DFT-PBEsol gives orthorhombic Ni1 Sc6 Zn5 [Cmmm] an incompressibility of 89 GPa. hybrid DFT (HSE06) predicts that the (11-20) surface of KNaPH [P3m1] (9.9 Å film) has a vertical distance between the film's topmost and bottommost nuclei of 7.724 angstrom and a min. internuclear distance of 1.437 angstrom.